At the r²SCAN level, ZnAlCr4S8 [#216] shows a zinc 3d occupation number per atom of 10, a normalized first moment of the occupied Zn 3d projected density of states about EF of -8.25 eV, an aluminum 3p occupation number per atom of 1.6, a chromium 3d occupation number per atom of 4.7, a normalized first moment of the occupied Cr 3d projected density of states about EF of -3.54 eV and a sulfur 3p occupation number per atom of 4.8.
At the r2SCAN+rVV10 level, Rb2Ag2HgCl6 [#166] shows a chlorine 3p occupation number per atom of 5.7 and a Cl 3p-band center vs. VBM (occupied states) of -2.17 eV.
At the r2SCAN+rVV10 level, Cs2Ac2ZrSe6 [#12] shows a cesium 5p occupation number per atom of 6.0, a Cs 5p-band center vs. VBM (occupied states) of -7.90 eV, an actinium 6d occupation number per atom of 1.8, an actinium 5f occupation number per atom of 0.5, an Ac 5f-band center vs. VBM (occupied states) of -2.18 eV and a zirconium 4d occupation number per atom of 2.5.
According to r²SCAN, LaFe9Al4 [#140] has an aluminum 3p occupation number per atom of 2.5 and a normalized first moment of the occupied Al 3p projected density of states about EF of -3.33 eV.
At the r²SCAN level, Hf3NiRh2Ga3 [#189] shows a hafnium 5d occupation number per atom of 2.9, a normalized first moment of the occupied Hf 5d projected density of states about EF of -2.68 eV, a nickel 3d occupation number per atom of 8.8, a normalized first moment of the occupied Ni 3d projected density of states about EF of -2.05 eV, a rhodium 4d occupation number per atom of 8.2 and a normalized first moment of the occupied Rh 4d projected density of states about EF of -3.12 eV.
At the r²SCAN level, YRhGe3 [#107] shows a germanium 4p occupation number per atom of 2.7 and a normalized first moment of the occupied Ge 4p projected density of states about EF of -3.93 eV.
According to r²SCAN, Bi12RuO20 [#197] has a bismuth 6s occupation number per atom of 1.7, a Bi 6s-band center vs. VBM (occupied states) of -9.97 eV, a bismuth 6p occupation number per atom of 1.4, a Bi 6p-band center vs. VBM (occupied states) of -5.17 eV, a ruthenium 4d occupation number per atom of 6.0 and a Ru 4d-band center vs. VBM (occupied states) of -3.59 eV.
According to r2SCAN+rVV10, NaTlCuI3 [#11] has a thallium 6s occupation number per atom of 2.0, a Tl 6s-band center vs. VBM (occupied states) of -4.57 eV, a thallium 6p occupation number per atom of 1.0, a copper 3d occupation number per atom of 9.9, a Cu 3d-band center vs. VBM (occupied states) of -1.36 eV and an iodine 5p occupation number per atom of 5.4.
At the r²SCAN level, Mg4Pd15Sb [#123] shows a palladium 4d occupation number per atom of 9.4, a normalized first moment of the occupied Pd 4d projected density of states about EF of -2.60 eV, an antimony 5s occupation number per atom of 1.6, a normalized first moment of the occupied Sb 5s projected density of states about EF of -9.63 eV, an antimony 5p occupation number per atom of 3.0 and a normalized first moment of the occupied Sb 5p projected density of states about EF of -4.90 eV.
According to r2SCAN+U+rVV10, Cu3(SeO3)2Br2 [#12] has an oxygen 2p occupation number per atom of 4.9 and an O 2p-band center vs. VBM (occupied states) of -3.74 eV.
According to r2SCAN+rVV10, Ba7Sb3O2 [I4/mmm] has an oxygen 2p occupation number per atom of 5.3 and a normalized first moment of the occupied O 2p projected density of states about EF of -4.37 eV.
At the r²SCAN level, Mg2CrTiN4 [P2/m] shows a chromium 3d occupation number per atom of 4.3, a normalized first moment of the occupied Cr 3d projected density of states about EF of -2.70 eV, a titanium 3d occupation number per atom of 2.2, a normalized first moment of the occupied Ti 3d projected density of states about EF of -3.62 eV, a nitrogen 2p occupation number per atom of 4.5 and a normalized first moment of the occupied N 2p projected density of states about EF of -3.22 eV.
According to r²SCAN, Zr2NiPdCu2Ga2 [#115] has a zirconium 4d occupation number per atom of 3.2, a normalized first moment of the occupied Zr 4d projected density of states about EF of -2.62 eV, a nickel 3d occupation number per atom of 8.8, a normalized first moment of the occupied Ni 3d projected density of states about EF of -1.93 eV, a palladium 4d occupation number per atom of 9.2 and a normalized first moment of the occupied Pd 4d projected density of states about EF of -3.73 eV.
At the r²SCAN level, CuScAs2O7 [#5] shows a copper 3d occupation number per atom of 9.8, a Cu 3d-band center vs. VBM (occupied states) of -0.75 eV, a scandium 3d occupation number per atom of 1.1, a Sc 3d-band center vs. VBM (occupied states) of -6.13 eV, an arsenic 4s occupation number per atom of 0.5 and an As 4s-band center vs. VBM (occupied states) of -11.89 eV.
At the r2SCAN+rVV10 level, C14H15ClN2OPd [#2] shows a carbon 2p occupation number per atom of 2.9, a C 2p-band center vs. VBM (occupied states) of -5.02 eV, an oxygen 2p occupation number per atom of 4.5, an O 2p-band center vs. VBM (occupied states) of -5.40 eV, a chlorine 3p occupation number per atom of 5.6 and a Cl 3p-band center vs. VBM (occupied states) of -1.91 eV.
At the r²SCAN level, LaCeZn2As2O2 [#99] shows an arsenic 4p occupation number per atom of 4.4, a normalized first moment of the occupied As 4p projected density of states about EF of -3.56 eV, an oxygen 2p occupation number per atom of 4.7 and a normalized first moment of the occupied O 2p projected density of states about EF of -4.93 eV.
At the r2SCAN+rVV10 level, Ag2SnSe3 [#43] shows a silver 4d occupation number per atom of 9.8, an Ag 4d-band center vs. VBM (occupied states) of -3.61 eV, a tin 5s occupation number per atom of 1.3, a Sn 5s-band center vs. VBM (occupied states) of -8.40 eV, a tin 5p occupation number per atom of 2.1 and a selenium 4p occupation number per atom of 4.6.
At the r²SCAN level, Sr14Al8Ge3 [R-3] shows an aluminum 3p occupation number per atom of 2.9, an Al 3p-band center vs. VBM (occupied states) of -1.44 eV, a germanium 4s occupation number per atom of 1.7, a Ge 4s-band center vs. VBM (occupied states) of -7.05 eV, a germanium 4p occupation number per atom of 4.4 and a Ge 4p-band center vs. VBM (occupied states) of -0.73 eV.
According to r2SCAN+rVV10, Ba5Bi2P [#62] has a barium 5p occupation number per atom of 6.0, a Ba 5p-band center vs. VBM (occupied states) of -14.43 eV, a bismuth 6s occupation number per atom of 1.8, a Bi 6s-band center vs. VBM (occupied states) of -10.32 eV, a bismuth 6p occupation number per atom of 4.9 and a Bi 6p-band center vs. VBM (occupied states) of -1.83 eV.
According to r²SCAN, MgPdAg14 [#38] has a palladium 4d occupation number per atom of 9.6, a normalized first moment of the occupied Pd 4d projected density of states about EF of -2.36 eV, a silver 4d occupation number per atom of 9.9 and a normalized first moment of the occupied Ag 4d projected density of states about EF of -4.77 eV.
According to r²SCAN, V2Co2Rh [#127] has a vanadium 3d occupation number per atom of 3.9, a normalized first moment of the occupied V 3d projected density of states about EF of -2.26 eV, a cobalt 3d occupation number per atom of 7.8, a normalized first moment of the occupied Co 3d projected density of states about EF of -2.29 eV, a rhodium 4d occupation number per atom of 8.3 and a normalized first moment of the occupied Rh 4d projected density of states about EF of -2.69 eV.
According to r²SCAN, Nb2NiIr [#123] has a niobium 4d occupation number per atom of 4.3, a normalized first moment of the occupied Nb 4d projected density of states about EF of -2.57 eV, a nickel 3d occupation number per atom of 8.8, a normalized first moment of the occupied Ni 3d projected density of states about EF of -2.01 eV, an iridium 5d occupation number per atom of 7.9 and a normalized first moment of the occupied Ir 5d projected density of states about EF of -3.41 eV.
According to r²SCAN, CsH3Se2O8 [#14] has a cesium 5p occupation number per atom of 6.0, a Cs 5p-band center vs. VBM (occupied states) of -4.82 eV, a hydrogen 1s occupation number per atom of 0.4, a H 1s-band center vs. VBM (occupied states) of -6.88 eV, a selenium 4p occupation number per atom of 1.5 and a Se 4p-band center vs. VBM (occupied states) of -5.10 eV.
According to r2SCAN+U, NaCoZr2F11 [C2/m] has a cobalt 3d occupation number per atom of 7.1, a Co 3d-band center vs. VBM (occupied states) of -1.97 eV, a zirconium 4d occupation number per atom of 1.5, a Zr 4d-band center vs. VBM (occupied states) of -4.94 eV, a fluorine 2p occupation number per atom of 5.6 and a F 2p-band center vs. VBM (occupied states) of -3.79 eV.
According to r2SCAN+U, Fr2NpBr6 [#225] has a neptunium 6d occupation number per atom of 2.3, a neptunium 5f occupation number per atom of 3.8, a Np 5f-band center vs. VBM (occupied states) of -0.75 eV, a bromine 4p occupation number per atom of 5.4 and a Br 4p-band center vs. VBM (occupied states) of -1.10 eV.
According to r²SCAN, Hf2VGa2 [#127] has a gallium 4p occupation number per atom of 2.5 and a normalized first moment of the occupied Ga 4p projected density of states about EF of -2.80 eV.
According to r²SCAN, CdTcO4I [#12] has an iodine 5p occupation number per atom of 5.5 and an I 5p-band center vs. VBM (occupied states) of -1.23 eV.
According to r²SCAN, CaRhCuGe2 [#119] has a rhodium 4d occupation number per atom of 8.5, a normalized first moment of the occupied Rh 4d projected density of states about EF of -2.77 eV, a copper 3d occupation number per atom of 9.7, a normalized first moment of the occupied Cu 3d projected density of states about EF of -3.50 eV, a germanium 4s occupation number per atom of 1.5 and a normalized first moment of the occupied Ge 4s projected density of states about EF of -9.15 eV.
According to r²SCAN, batisite (Na2BaTi2Si4O14) [#46] has an oxygen 2p occupation number per atom of 5.1 and an O 2p-band center vs. VBM (occupied states) of -2.52 eV.
According to r2SCAN+rVV10, Sb3Te2S2 [C2/m] has an antimony 5s occupation number per atom of 1.9, a normalized first moment of the occupied Sb 5s projected density of states about EF of -9.23 eV, an antimony 5p occupation number per atom of 2.6, a tellurium 5s occupation number per atom of 1.9, a normalized first moment of the occupied Te 5s projected density of states about EF of -11.77 eV and a tellurium 5p occupation number per atom of 4.2.
According to r2SCAN+rVV10, C12H8CdN8S2 [#2] has a hydrogen 1s occupation number per atom of 0.7, a H 1s-band center vs. VBM (occupied states) of -6.78 eV, a sulfur 3p occupation number per atom of 4.3 and a S 3p-band center vs. VBM (occupied states) of -1.88 eV.
At the r²SCAN level, Ca2Ga [#189] shows a gallium 4s occupation number per atom of 1.7, a normalized first moment of the occupied Ga 4s projected density of states about EF of -5.62 eV, a gallium 4p occupation number per atom of 3.5 and a normalized first moment of the occupied Ga 4p projected density of states about EF of -0.95 eV.